Calculated properties

formula	space group	system	theory	result
Ir7NiGe4	#12	-	PBEsol	atomic volume 13.9 Å³/atom
MgCdCoAs2O8	#1	-0.8% biaxial strain in the (001) plane	PBEsol	computed bandgap energy 0.30 eV
Pb4Mg2Se5Te	P-3m1	+1.2% biaxial strain in the (11-20) plane	HSE06	perpendicular strain ε⊥ along the (11-20) normal -0.984 %
FeCo2PtNi4	Pmmm	-	BLYP	net magnetization 1.13 μ_B/atom